Calculated properties

Within r2SCAN meta-GGA, LaRhGa3 (I4mm) is found to have a heat of formation of -0.77 eV per atom.